When Mg2SnZnO4 (I4mm, no. 107) (at 6 GPa) is calculated with PBEsol, the ΔV/V0 is -5.519 %.
When B2NP (P3m1, no. 156) (at 2 GPa) is calculated with PBE+D3(BJ), the ΔV/V0 is -3.553 %.
We ran LDA on cadmium silicon arsenide (P3m1, no. 156) (at 3 GPa) and found that its ΔV/V0 is -4.352 %.
When Cu2PbSnS5 (P3m1, no. 156) (at 1 GPa) is calculated with rev-vdW-DF2, the ΔV/V0 is -1.914 %.
When RuWO5 (I4mm) (at 6 GPa) is calculated with PBEsol, the ΔV/V0 is -5.116 %.
We ran r2SCAN on KScAg4O4 (I-4m2, no. 119) (at 20 GPa) and found that its ΔV/V0 is -16.79 %.
We ran PBEsol on ordered In0.25Al0.75N (P3m1, no. 156) (at 10 GPa) and found that its ΔV/V0 is -4.903 %.
When Ce2RuAlO6 (P4/mmm) (at 10 GPa) is calculated with PBEsol, the ΔV/V0 is -4.142 %.
We ran PBEsol on SbCoS3 (P4mm, no. 99) (at 5 GPa) and found that its ΔV/V0 is -6.438 %.
We ran rev-vdW-DF2 on GeBi2Te4 (R-3m) (at 4.5 GPa) and found that its ΔV/V0 is -8.880 %.
We ran r2SCAN on HfTaMoC3 (P-3m1, no. 164) (at 5 GPa) and found that its ΔV/V0 is -1.561 %.
We ran PBE on Zr2TiO6 (P-3m1, no. 164) (at 3 GPa) and found that its ΔV/V0 is -1.238 %.